Computed values

Compound; Symmetry; System; experimental value; Theory; Remark; Result
Ru6PdNiSi4; Pm; -; -; MACE-MPA-0 (machine-learned potential); -; enthalpy of formation -0.42 eV per atom
La2YAlO6; P3m1, trigonal; -; -; AM05; -; enthalpy of formation -2.99 eV per atom
NaLiClI; R3m, rhombohedral; pressure: 0.5 GPa; -; DFT-LDA; -; mean atomic volume 22.3 A^3/atom
MnP-type iron monophosphide; Pnma, orthorhombic; +3% [100]/[001] shear strain; -; DFT (PBEsol); -; net spin moment 0.00 μ_B/atom
Hf2ZrTiN4; R3m, rhombohedral; -; -; SevenNet-0 (machine-learned potential); -; bulk modulus B_0 272 GPa
NbPtS2Se2; P2/m; -; -; PBE+D3(BJ); -; "mass density 6.921 g/cm^3; avg. NN distance r_NN 2.473 angstrom; unit cell dimension a 5.663 angstrom; b-axis length 3.543 angstrom; cell parameter along the c axis 6.108 angstrom; β (conventional cell) 93.20 deg"
nickel (Ni); -; +1.6% isotropic strain within the (111) plane; unstrained Ni (fcc, Fm-3m): saturation moment per atom 0.61 μB (298 K); DFT (PBEsol); -; net spin moment 0.64 μ_B/atom
ZnHgTe2; P4/mmm, tetragonal; -; -; DFT (PBE); -; "DOS near E_F (about ±0.2 eV) 0.459 states/eV per atom; Fermi-surface average of v_F 7.477 10⁵ m/s"
InAlSb2; P-4m2, tetragonal; pressure: 4 GPa; -; DFT-LDA; without LO-TO splitting; highest-frequency Γ mode without LO–TO splitting 336 1/cm
GeTi3O8; P312, trigonal; -3% [0001] uniaxial strain; -; rigid-ion Morse (force field); doubtful; frequency of the lowest Γ-point optical mode (negative values denote imaginary frequencies) -33.67 1/cm
As3N5; Imm2, orthorhombic; -1.2% isotropic strain within the (100) plane; -; DFT (PBEsol); -; mean atomic volume 11.1 A^3/atom
LiAg3; P63/mmc; +3% biaxial strain in the (0001) plane; -; DFT (PBE); -; mean atomic volume 17.8 A^3/atom
Bi3SbTe6; -; isolated sheet, under an in-plane biaxial strain of -3%; -; r2SCAN meta-GGA; -; VBM depth below vacuum 5.03 eV
Ti3HfCN3; Amm2; +0.75% biaxial strain in the (100) plane; -; vdW-DF-C09; -; "DOS near E_F (about ±0.2 eV) 0.361 states/eV per atom; strain energy 2.052 meV per atom; average in-plane normal stress (+ tensile, − compressive) 4.203 GPa"
Tl2ZnFeF7; Imma, orthorhombic; -; -; r2SCAN meta-GGA; -; highest spin magnetic moment among all atomic sites 4.270 Bohr magnetons
ZrTa3WC5; Cm, monoclinic; +1.5% isotropic strain within the (010) plane; -; MACE-MPA-0 (machine-learned potential); -; mean atomic volume 11.6 A^3/atom